According to LAK, Pb3Zr2HfO9 (Amm2) has an electron effective mass of 0.36 electron masses.

According to SevenNet-0 (machine-learned potential), CuAsF4 (R-3m) has a formation energy of -1.50 eV per atom.